First-principles data

r2SCAN+rVV10 gives PdNiO<sub>4</sub> (space group #43) a mass density of 6.74 g/cm^3 and an atomisation energy per atom of 4.12 eV per atom.